Crystal	Space group	Case	Method	Remark	Surface energy [J/m2]
AlB2N2P	Imm2	(100) surface, film thickness 7.7 Å	PBE+D3	doubtful: it includes the strain energy of another functional's geometry	1.54